Calculated properties

B₂NP (space group P3m1), uniaxial strain ∥ [0001]: +3%, transverse dimensions constant | GFN1-xTB (tight binding) | lowest q = 0 optical phonon frequency ν_opt (minus sign if imaginary) 274.7 cm⁻¹
YNbO4 (space group Cmmm) | DFT-LDA | lowest q = 0 optical phonon frequency ν_opt (minus sign if imaginary) -135.9 cm⁻¹
L12 PdCu3 (space group Pm-3m), -2% biaxial strain in the (001) plane | MEAM (force field) | lowest q = 0 optical phonon frequency ν_opt (minus sign if imaginary) 118.2 cm⁻¹
Pt2SeTe, sheet | DFT-LDA | lowest q = 0 optical phonon frequency ν_opt (minus sign if imaginary) 101.2 cm⁻¹
TaSi₄Ge₅ (space group Cm) | PET-OMat-S (machine-learned potential) | lowest q = 0 optical phonon frequency ν_opt (minus sign if imaginary) 22.31 cm⁻¹
NbSSe, sheet | DFT (PBE) | lowest q = 0 optical phonon frequency ν_opt (minus sign if imaginary) 151.8 cm⁻¹
Ge₃S₂Se (space group P3̄m1) | DFT (PBEsol) | lowest q = 0 optical phonon frequency ν_opt (minus sign if imaginary) -89.02 cm⁻¹
ordered Ta₀.₅Nb₀.₅N (space group P2/m) | PET-OMAD-S (machine-learned potential) | lowest q = 0 optical phonon frequency ν_opt (minus sign if imaginary) -211.0 cm⁻¹
ordered Ta₀.₅Nb₀.₅P (space group Imm2), -1% isotropic strain within the (010) plane | PET-MAD-S 1.6 (machine-learned potential) | lowest q = 0 optical phonon frequency ν_opt (minus sign if imaginary) 151.4 cm⁻¹
CdSe (space group Fm3̄m), +3.6% uniaxial deformation along [111] | DFT (PBE) | lowest q = 0 optical phonon frequency ν_opt (minus sign if imaginary) 73.84 cm⁻¹
Zr3Ti3MoN7 (space group Cm) | MACE-MPA-0 (machine-learned potential) | lowest q = 0 optical phonon frequency ν_opt (minus sign if imaginary) 72.61 cm⁻¹
FeMn₂Ni (space group P4/mmm) | MACE-MPA-0 (machine-learned potential) | lowest q = 0 optical phonon frequency ν_opt (minus sign if imaginary) 155.9 cm⁻¹
Fe₃Co₂Pd₇ (space group P4̄m2) | MACE-MPA-0 (machine-learned potential) | lowest q = 0 optical phonon frequency ν_opt (minus sign if imaginary) 81.89 cm⁻¹
Mn₆PtNi (space group P4/mmm) | MACE-MPA-0 (machine-learned potential) | lowest q = 0 optical phonon frequency ν_opt (minus sign if imaginary) 117.5 cm⁻¹
MoSi2-type Au₂Al, -2% uniaxial deformation along [001] | PET-OMat-S (machine-learned potential) | lowest q = 0 optical phonon frequency ν_opt (minus sign if imaginary) 81.28 cm⁻¹
HfZrS₂Se₂ (space group Pm), +0.8% uniaxial deformation along [010] | PBE+D3(BJ) | lowest q = 0 optical phonon frequency ν_opt (minus sign if imaginary) 64.79 cm⁻¹